Simulation summary

* pre-reactive complex for the protonolysis reaction Ga(C2H5)3 + PH3 → Ga(C2H5)2(PH2) + C2H6 in the gas phase, singlet: ωB97M-V//ωB97X-D3(BJ) (remark: not checked against measurements) enthalpy at 298 K relative to the separated reactants -33.3 kJ/mol
* gaseous GaH3(PMe3), name: trihydrido(trimethylphosphine)gallium: binary-encounter-Bethe (BEB) theory on Hartree-Fock orbitals with an ωB97M-V threshold (remark: this method missed its lab check) peak total electron-impact ionization cross section 16.0 Å²